We ran r2SCAN on the (10-10) surface of Mg5In (P-62m, No. 189) (t_film = 14.4 Å) (remark: doubtful) and found that its mean density of states in a window of roughly ±0.2 eV centred on E_F is 0.475 states/eV per atom.

When HfTiSi4 (Amm2) is calculated with AM05, the mean density of states in a window of roughly ±0.2 eV centred on E_F is 0.230 states/eV per atom.

When the (11-20) surface of Co3ZnSi5 (P3m1, No. 156) (t_film = 7.6 Å) is calculated with PBE, the mean density of states in a window of roughly ±0.2 eV centred on E_F is 0.555 states/eV per atom.

We ran r2SCAN on a sheet of VSnSe4 (C2/m) (2 layers) and found that its mean density of states in a window of roughly ±0.2 eV centred on E_F is 0.462 states/eV per atom and its max. atomic spin moment m_s is 1.374 Bohr magnetons.

We ran PBEsol on the (100) surface of TiVO4 (I-4m2, No. 119) (t_film = 5.6 Å) and found that its mean density of states in a window of roughly ±0.2 eV centred on E_F is 0.327 states/eV per atom, its spin polarisation in the vicinity of the Fermi level is 81.74 % and its max. atomic spin moment m_s is 0.795 Bohr magnetons.

We ran PBEsol+D3 on the (110) surface of CsCl-type MgAg (t_film = 9.3 Å) and found that its mean density of states in a window of roughly ±0.2 eV centred on E_F is 0.319 states/eV per atom.

When Mn3Ir (P63/mmc, No. 194) is calculated with LDA, the mean density of states in a window of roughly ±0.2 eV centred on E_F is 1.063 states/eV per atom.

When TiPtSe2Te2 (Pm) is calculated with r²SCAN+rVV10, the mean density of states in a window of roughly ±0.2 eV centred on E_F is 0.141 states/eV per atom.